Simulation summary

Ga₃In₃N₅As [Cm], substitutional S on the N site (site 4 of 5), 1 of 15 replaced by LDA (remark: doubtful: it includes the strain energy of another functional's geometry) => ΔE_sub -0.7 eV